Computed values

With DFT-r2SCAN, we obtain for a Ru dopant on a Si site in GeSi3 (P-4m2, no. 115) (ordered alloy, Wyckoff 1c, site NN: 4 Si, d_avg = 2.36 Å) a shortest Ru–Si bond length, q = 0 of 2.31 Å and a Ru displacement from the ideal lattice site, charge state 0 of 0.04 Å.
With DFT-r2SCAN, we obtain for a Ru interstitial defect in 4H-silicon carbide a shortest Ru–Si bond length, q = +2 of 2.15 Å, a shortest Ru–Si bond length, q = +1 of 2.16 Å, a shortest Ru–C bond length, q = 0 of 1.88 Å, a shortest Ru–C bond length, q = -1 of 2.00 Å and a shortest Ru–C bond length, q = -2 of 2.10 Å.